First-principles data

monoclinic HfO2 [P21/c], C on O's site next to La on Hf's site, on the O site with 3 Hf neighbours at a mean 2.08 Å, net spin 2 μB at charge +1 and 1 μB at charge 0, in a metastable form at charge 0; HSE06 + one-dimensional multiphonon theory (remark: it has rearranged away from the named sites; one charge is never the lowest (negative U); the host also self-traps holes; such values missed their lab check badly, and real capture can be far faster); direct multiphonon-emission cross section for valence-band hole capture at 300 K, q = 0: 4.3e-22 cm²; direct multiphonon-emission cross section for valence-band hole capture at 150 K, q = 0: 2e-23 cm²; direct multiphonon-emission cross section for valence-band hole capture at 450 K, q = 0: 6.8e-21 cm²; direct multiphonon rate coefficient for hole capture at T = 300 K into the defect with initial charge q = 0: 2.8e-15 cm³/s; E$_{a}$(σ$_{p}$) near 300 K, q = 0 before capture: 0.16 eV
Pt(CH$_{3}$)$_{2}$ + HF → PtH(CH$_{3}$)$_{2}$F (gas phase, oxidative addition); r2SCAN-D4//ωB97X-D3(BJ) (remark: the same calculation in ωB97M-V missed its lab check on activation energies); ΔH‡(298 K) relative to separated reactants on the singlet surface: 19.0 kJ mol⁻¹
Si(100)-(2×1), with one Cl on each dimer atom, recoil ejection of SiCl from the surface, kick 25° from the outward normal at a random open azimuth to the group SiCl as a whole, which has 3 Si-Si bonds to the surface and whose Si lies 1.94 Å below the highest atom, 1.18 nm² cell at 0 K, one trajectory after a recoil of 9.442 eV; r2SCAN molecular dynamics; force pulling the SiCl fragment back toward the surface at 145.93 fs: 0.23 eV/Å; force pulling the SiCl fragment back toward the surface at 179.79 fs: 0.08 eV/Å; force pulling the SiCl fragment back toward the surface at 214.77 fs: 0.00 eV/Å; force pulling the SiCl fragment back toward the surface at 253.08 fs: 0.07 eV/Å; force pulling the SiCl fragment back toward the surface at 292.35 fs: 0.05 eV/Å
atomic B adsorbed on Rh(211) precovered with 11.2 B per nm², 1.78 nm² cell; r2SCAN+rVV10//rev-vdW-DF2 (remark: the same calculation in rev-vdW-DF2 missed its lab check on clean surfaces; the slab's lower magnetic state isn't used); ΔE$_{form}$ (ref. BH$_{3}$(g) and H$_{2}$(g)): -1.36 eV
hydrogen interstitial (H_i) in amorphous Sn-Zn oxide with Sn:Zn = 2:1; DD-PBE0 (remark: a learned potential made the glass; not checked against measurements; some of its traps are shallow in r2SCAN, and may ionise in a larger cell); SD of the (+1/-1) CTL over sites: 0.36 eV; std. dev. of ε(+1/-1) across sites, each charge state taken after any hop to lower energy: 0.32 eV
In-Ga-O in the amorphous phase (In:Ga at. ratio 1:5), O atom (neighbours Ga at 1.93 Å (which has 5 O), Ga at 1.95 Å (5 O), In at 2.08 Å (5 O), Ga at 2.29 Å (5 O); 2.43 Å from the defect) at interstitial H (charge -1; as H on metal; nearest metals Ga at 1.5 Å, In at 2.2 Å, Ga at 2.7 Å, Ga at 3.1 Å and Ga at 3.2 Å); r2SCAN meta-GGA (remark: such values missed their lab check; a learned potential made the glass; usually not the lowest form at this charge); nuclear quadrupole coupling constant C_Q of ¹⁷O: 2.91 MHz; asymmetry parameter η of the electric field gradient tensor: 0.73
purple plague [Fm$\bar{3}$m], V_Au–B complex; PBEsol on rescaled r2SCAN geometries (remark: not checked against measurements; the lowest interstitial has a host atom off its site, which may take a high barrier to reach); base-10 logarithm of the number of vacancies per host atom needed to bind half of the boron atoms at 100 °C: -45.3; base-10 logarithm of the number of vacancies per host atom needed to bind half of the boron atoms at 400 °C: -25.0; base-10 logarithm of the number of vacancies per host atom needed to bind half of the boron atoms at 800 °C: -15.6
Ga-Zn-O in the amorphous phase (Ga:Zn at. ratio 2:1), Zn atom (bonded to 3 O and 1 H; to 3 O without the defect; 1.69 Å from the defect) at an O vacancy with one H 2.2 Å away (charge -1; as H on metal; the missing O was bonded to 2 Ga and 1 Zn; the metals nearest to the vacant site are Ga at 1.2 Å, Zn at 1.9 Å, Ga at 2.4 Å, Ga at 2.7 Å and Zn at 3.1 Å); LAK on r2SCAN geometries (remark: such values missed their lab check; a learned potential made the glass; metals trap two of the electrons); C_Q (e²qQ/h) of ⁶⁷Zn: -22.6 MHz
Si$_{0.5}$Ge$_{0.5}$(100) (2×1), H-capped on every dimer atom, with 1.6 nm⁻² of extra O added, recoil ejection of SiH from the surface, collective outward surface-normal kick of SiH, 2 Si-Ge and 1 Si-O substrate bonds, Si 1.36 Å below the highest atom, 1.22 nm² cell, 0 K; r2SCAN meta-GGA; mean Si–Ge anchoring bond length, pre-kick: 2.41 angstrom; r(Si–O) of the bond to the substrate prior to the kick: 1.64 angstrom; Si-H bond length within the group before the kick: 1.49 angstrom; group Bader charge q$_{Bader}$ before recoil: 1.08 e; mean Bader charge on the bonded O neighbors before the kick: -1.63 e
free-standing (001) slab of monoclinic (P21/c) Hf$_{0.5}$Zr$_{0.5}$O$_{2}$ with 6 cation layers, Hf/Zr alternating planes, 2×1 cell, bare surfaces, 1 Zn_Hf and 1 V_O per 53 Å² cell, dopants in the subsurface cation layer of the face whose vacuum level was lower before doping; one-shot HSE06 on r2SCAN+rVV10 orbitals and geometries (remark: not checked against measurements); solution energy, taking up wurtzite ZnO and giving off monoclinic HfO$_{2}$: 0.835 eV per Zn
cubic yttrium oxide, substitutional zirconium impurity at the yttrium site paired with a missing yttrium atom (Zr$_\text{Y}$–V$_\text{Y}$), charge -1, spin 1/2, on the Y site with 6 O at a mean 2.28 Å and the Y site with 6 O at a mean 2.28 Å, about C1 symmetry, nucleus: O with 3 Y at 2.15 to 2.20 Å, 3.19 Å from the atom with the most spin; HSE06 hybrid DFT (remark: this charge is never the stable one); ¹⁷O A-tensor eigenvalue of smallest magnitude: 0.66 MHz; ¹⁷O HFC principal value A$_{ii}$ (second largest in magnitude): 0.89 MHz; oxygen-17 hyperfine interaction tensor eigenvalue farthest from zero: -11.0 MHz; core-polarization contribution to the ¹⁷O isotropic hyperfine coupling constant: 3.28 MHz
β-Si$_{3}$N$_{4}$(0001) surface with 6.0 NH$_{2}$ groups and 6.0 NH groups per nm², etch step (*N)2(*NH)SiF + HF(g) → (*N)2SiF2···*NH2 (HF adding across the Si-N back bond (to *NH); biaxially strained by -2%), in-plane cell area of 1.44 nm²; r2SCAN+rVV10; vibrational zero-point correction to ΔE‡ with respect to the pre-reaction adsorption complex: 0.04 eV; zero-point contribution to the adsorption energy of the reactant: 0.05 eV
bond scission step CH$_{3}$CH(CH$_{3}$)NC(CH$_{3}$)N* → CH$_{3}$C(CH$_{3}$)NC(CH$_{3}$)N* + H* on the Al/Ni-terminated (110) facet of NiAl decorated with Al adatoms at 12.8 nm⁻², A = 0.94 nm²; harmonic transition-state theory on RPBE//rev-vdW-DF2 (remark: the surface itself rearranges); log₁₀ of the forward rate constant k$_{f}$ (s⁻¹) at 200 °C: -3.4; log₁₀ of the forward rate constant k$_{f}$ (s⁻¹) at 300 °C: -0.6; log₁₀ of the forward rate constant k$_{f}$ (s⁻¹) at 400 °C: 1.4; log₁₀(k_−1/s⁻¹), reverse step, per site with θ = 1 for each reacting adsorbate, T = 300 °C: 11.3
ruthenium monosilicide [Pm$\bar{3}$m], vacancy-mediated migration of zinc, on the Ru sublattice, in a pair with one Ru vacancy; r2SCAN meta-GGA (remark: this method missed its lab check; an upper bound); activation energy for diffusion with a frozen-in vacancy concentration: 3.58 eV
α-alumina [R$\bar{3}$c], substitutional gallium impurity at the aluminum site paired with copper at an interstitial site (Ga$_\text{Al}$–Cu$_\text{i}$), charge 0, spin 1/2, about C3 symmetry, nucleus: Al with 6 O at 1.84 to 1.99 Å, 3.35 Å from the atom with the most spin, mean of 3 alike; PBEsol on HSE06 geometries (remark: this charge is never the stable one; the sign means little, as η is near 1); ²⁷Al C$_{Q}$: -2.48 MHz
GaN (wurtzite), Mg content 12.5% and Sn content 12.5% of cation sites, zero stress, one Ga$_{36}$Mg$_{6}$Sn$_{6}$N$_{48}$ special quasirandom structure (SQS); r2SCAN+rVV10; average Bader charge of Ga: 1.66 e; average Bader charge of Sn: 2.03 e; average Bader charge of Mg: 1.70 e; average Bader charge of N: -1.71 e